[DFT (r2SCAN)] Si: silicon with 4 H added, structure 7be856: energy relative to the initial configuration = -0.16 eV
[PBEsol, at the ground state's structure] LuYF6 [#174]: estimated energy of the trivalent cerium 5d state below the bottom of the conduction band = 1.00 eV
[r²SCAN+rVV10] CoSn17Se35F [#8]: bulk modulus B = 32 GPa, shear modulus μ = 19 GPa, tensile modulus = 48 GPa
[DFT (r2SCAN)] LiYCu2P2 [#164]: ρ = 5.27 g/cm^3, signed distance to the hull of all other phases (positive above) = -29 meV atom⁻¹, energy of cohesion = 4.28 eV/atom, total density of states (TDOS) at EF = 0.05 per eV per atom
[DFT (r2SCAN)] Cu3ZnScS4 [#1], spin polarization neglected: volume = 17.5 Å^3/atom
[DFT (r2SCAN)] ZrGeSi [Cmcm], no spin: formation energy = -0.63 eV/atom
[HSE06 with 50% exact exchange] LiDyO2 [#62], share: 50 (remark: 4f levels left out): HSE06 bandgap (50% HF exchange) = 8.12 eV
[DFT (r2SCAN)] Ni6BC [#31]: formation energy = -0.07 eV/atom
[our DFT code (PBE)] Pt overlayer on Pd(111) at a temperature of 250 °C and a pressure of 100 Pa: energy of the most favorable exchange with the second layer = 0.01 eV, activation energy for OH + H = 0.26 eV, base-10 logarithm of the cleaning time in seconds = -2.27
[DFT (r2SCAN)] LuHfF7 [P21]: formation energy = -4.21 eV/atom
[DFT-PBE] (1 1 1) CaBi2 surface [#63]: workfunction = 3.53 eV
[VASP (LAK)] AlSb grown cation-first on Ga3InP2Sb2 that is strained by +0% (remark: positive if it keeps its carrier in the second material): valence band edge offset = -0.193 eV, conduction band offset (CBO) = 0.619 eV
[HSE06+D3] ZnIn2Te2O10 [P42/mnm]: computed minimum vertical gap between the valence and conduction bands = 2.65 eV, ρ = 6.78 g/cm^3, signed distance to the hull of all other phases (positive above) = 30 meV atom⁻¹
[our DFT code (PBE-D3)] CHA-type SiO2 with 1 CF2 bridges: elastic modulus under isotropic strain = 39.2 GPa, static dielectric constant = 2.98, E_bind(H2O) = 38.7 kJ/mol
[DFT (r2SCAN)] Na4CO4 [#2]: ρ = 2.76 g/cm^3, signed distance to the hull of all other phases (positive above) = 88 meV atom⁻¹, energy of cohesion = 4.20 eV/atom
[r²SCAN+rVV10] BaNiRuAs2 [#129]: magnetization M = 0.00 Bohr magnetons per atom